amorphous HfO<sub>2</sub> surface bearing 6.7 OH groups per nm², MoCl5 adsorbed on a full inhibitor layer of acetylacetone (enol) (bound by Hacac + OH* → C5H7O2* + H2O; 3.3 per nm²), less one molecule per cell,, 1.19 nm² periodic slab model
functional: rev-vdW-DF2//r²SCAN+rVV10
remark: not checked against measurements; one patch of a glass that a learned potential made
molecular E<sub>ads</sub>, negative for exothermic adsorption: -0.71 eV

a-InGaZnO<sub>4</sub> (cooling rate 270 K/ps), In atom (bonded to 6 O; 2.92 Å from the defect) at interstitial H (charge -1; as a hydroxyl; nearest metals Zn at 2.6 Å, In at 2.7 Å, In at 2.7 Å, In at 2.7 Å and In at 2.9 Å)
functional: r²SCAN
remark: such values missed their lab check, which had only other elements; a learned potential made the glass; it may ionize in a larger cell; metals trap two of the electrons, and in HSE06 such forms are almost never as stable as charge +1; the sign means little, as η is near 1
¹¹⁵In nuclear quadrupole coupling constant (C_Q): 277 MHz
EFG asymmetry parameter η: 0.92

pair of neutral Be and Sb atoms in vacuum, state: lowest found, energy reference: free atoms
functional: scalar-relativistic r²SCAN
remark: not checked against measurements
E<sub>int</sub> at R = 0.4 Å: 832.6 eV
E<sub>int</sub> at R = 0.45 Å: 619.2 eV
E<sub>int</sub> at R = 0.5 Å: 472.1 eV
E<sub>int</sub> at R = 0.6 Å: 280.1 eV
E<sub>int</sub> at R = 0.7 Å: 168.5 eV
E<sub>int</sub> at R = 0.8 Å: 104.1 eV

Si(100)-2×1:H, with a single H on every dimer atom, reaction Si-H* + SnCl4 → Si-Cl* + SnHCl3, lateral cell area 1.18 nm², under 10 Pa of gas
functional: transition-state theory on HSE06-D3(BJ)//r²SCAN+rVV10
remark: r2SCAN+rVV10 missed its lab check on sticking probabilities
base-10 logarithm of the per-site net rate in s⁻¹ at 150 °C, assuming no competing reactions: -6.0
base-10 logarithm of the per-site net rate in s⁻¹ at 250 °C, assuming no competing reactions: -4.8
base-10 logarithm of the per-site net rate in s⁻¹ at 350 °C, assuming no competing reactions: -4.0
base-10 logarithm of the per-site net rate in s⁻¹ at 450 °C, assuming no competing reactions: -3.4